Simulation summary

r2SCAN ΔSCF on r2SCAN+rVV10 geometries predicts that a surface Al atom (bonded to 3 O, and to Cl of the adsorbate; 0.7 Å above the adsorbate-free surface's top heavy atom) beside intact adsorbed MoOCl4 on bare α-Al₂O₃ (0001) substrate (adsorption density 0.73 nm⁻²) (remark: its lab check passed, but had no case like this; partly dissociated, with a bond stretched by over 18%; its calibration, in a metal, may not carry over; a bond of the surface opens) has an EB(Al 2p3/2) (adsorbate-free surface E_vac = 0, calibrated to one experimental line) of 79.27 eV. r2SCAN ΔSCF on r2SCAN+rVV10 geometries gives a surface Al atom (bonded to 9 Al, and to O of the adsorbate; 0.3 Å above the adsorbate-free surface's top heavy atom) beside intact adsorbed MeOH on uncovered (111) face of aluminum (adsorption density 0.91 nm⁻²) (remark: its lab check passed, but had no case like this) an EB(Al 2p3/2) (EF = 0, calibrated to one experimental line) of 73.18 eV, an Al 2p3/2 relative binding energy (substrate line set to zero) of 0.53 eV, an Al 2p3/2 core-level shift excluding final-state screening, relative to the same line of the substrate of 0.52 eV and an Al 2p3/2 core-level shift from the substrate line (final-state part only) of 0.01 eV. r2SCAN ΔSCF on r2SCAN+rVV10 geometries gives a surface Al atom (bonded to 6 Ru and 3 Al, and to S of the adsorbate; 0.1 Å above the adsorbate-free surface's top heavy atom) beside intact adsorbed SOCl2 on RuAl(110) (clean surface) (adsorption density 1.00 nm⁻²) (remark: its lab check passed, but had no case like this; partly dissociated, with a bond stretched by over 18%; its calibration, in a metal, may not carry over; at best metastable, as a reacted form is lower) an EB(Al 2p3/2) (EF = 0, calibrated to one experimental line) of 72.02 eV. PBEsol ΔSCF on r2SCAN+rVV10 geometries gives a surface Al atom (bonded to 3 N, and to F of the adsorbate; 0.1 Å above the adsorbate-free surface's top heavy atom; Al-N 1.84 to 1.91 Å, Al-adsorbate F 1.71 Å; one of 2 alike) beside reacted WF6 (split into F4W (on Al and N) and 2 × F (on Al)) on AlN(101̄0) (clean surface) (adsorption density 1.08 nm⁻²) (remark: its lab check passed, but had no case like this; its calibration, in a metal, may not carry over; other products may be lower) an EB(Al 2p3/2) (adsorbate-free surface E_vac = 0, calibrated to one experimental line) of 78.41 eV. HSE06 ΔSCF on r2SCAN+rVV10 geometries predicts that an Al atom (in C2H6Al; bonded to 2 C, and to O of the surface) of reacted AlMe3 (split into C2H6Al (on O) and CH3 (on Si)) on amorphous SiO2 with 4.1 Si-CH3 per nm² (coverage 0.69 per nm²) (remark: its lab check passed, but had no case like this; one small patch, and a learned potential made the glass; its calibration, in a metal, may not carry over; other products may be lower) has an EB(Al 2p3/2) (adsorbate-free surface E_vac = 0, calibrated to one experimental line) of 79.23 eV. PBEsol ΔSCF on r2SCAN+rVV10 geometries predicts that a surface Al atom (bonded to 6 Ni and 4 Al, and to Cl of the adsorbate; 0.1 Å below the adsorbate-free surface's top heavy atom; one of 3 alike) beside reacted WCl6 (split into Cl4W (on Al and Ni) and 2 × Cl (on Al and Ni)) on NiAl(110) (clean surface) (adsorption density 1.08 nm⁻²) (remark: its lab check passed, but had no case like this; its calibration, in a metal, may not carry over; other products may be lower) has an EB(Al 2p3/2) (EF = 0, calibrated to one experimental line) of 72.90 eV. r2SCAN ΔSCF on r2SCAN+rVV10 geometries gives an Al atom (in C4H10AlO; bonded to O and C, and to 2 Ru of the surface) of reacted AlMe2(OiPr) (split into C4H10AlO (on Ru) and CH3 (on Ru)) on uncovered (0001) face of ruthenium (adsorption density 0.99 nm⁻²) (remark: its lab check passed, but had no case like this; its calibration, in a metal, may not carry over; other products may be lower) an EB(Al 2p3/2) (EF = 0, calibrated to one experimental line) of 72.50 eV. PBEsol ΔSCF on r2SCAN+rVV10 geometries gives an Al atom (in C2H6Al; bonded to 2 C, and to 2 O of the surface) of reacted AlMe3 (split into C2H6Al (on O) and CH3 (on Mo)) on Mo(110)-(2×1)-O (θ = 1/2, 3-fold hollow sites) (adsorption density 0.89 nm⁻²) (remark: its lab check passed, but had no case like this; its calibration, in a metal, may not carry over; other products may be lower) an EB(Al 2p3/2) (EF = 0, calibrated to one experimental line) of 73.09 eV. HSE06 ΔSCF on r2SCAN+rVV10 geometries gives an Al atom (bonded to 3 Cl, and to 2 O of the surface) of intact adsorbed AlCl3 on bare a-InGaZnO₄ (adsorption density 0.86 nm⁻²) (remark: its lab check passed, but had no case like this; one small patch, and a learned potential made the glass; its calibration, in a metal, may not carry over) an EB(Al 2p3/2) (adsorbate-free surface E_vac = 0, calibrated to one experimental line) of 80.73 eV. HSE06 ΔSCF on r2SCAN+rVV10 geometries predicts that an Al atom (in C2H6Al; bonded to 2 C, and to 3 N of the surface) of the adsorbed product of the step N-H* + AlMe3 → N-AlMe2* + CH4 on Si₃N₄(0001) (β phase, NH₂: 6.0 nm⁻², NH: 6.0 nm⁻²) (adsorption density 0.67 nm⁻²) (remark: its lab check passed, but had no case like this; its calibration, in a metal, may not carry over; the product may have lower forms) has an EB(Al 2p3/2) (adsorbate-free surface E_vac = 0, calibrated to one experimental line) of 76.62 eV.